compound  space group  method  remark  energy of mixing from NiAg2Cu4 and NiAg2Ir4 in the Cm structure [meV/atom]
NiAg2Cu2Ir2 intermetallic  Cm  MS-PBEl  doubtful: it includes the strain energy of another functional's geometry  94.73
NiAg2Cu3Ir intermetallic  Cm  BLYP  doubtful: it includes the strain energy of another functional's geometry  41.10